Task: estimate the HSE06 + SOC result for p-type carriers in monoclinic lead sesquioxide (Pb2O3) [P2_1/c, No. 14].
Answer: Seebeck coefficient at 300 K (doping 1e+18 per cm³) 646 μV/K, Seebeck coefficient at 300 K (doping 1e+19 per cm³) 448 μV/K, Seebeck coefficient at 300 K (doping 1e+20 per cm³) 253 μV/K and Seebeck coefficient at 300 K (doping 1e+21 per cm³) 82 μV/K

Task: estimate the r2SCAN+U result for tetragonal Nd2Mo2O7 [I4_1/a, No. 88].
Answer: mean phonon frequency (Nd) 128 cm-1, mean phonon frequency (Mo) 236 cm-1 and mean phonon frequency (O) 414 cm-1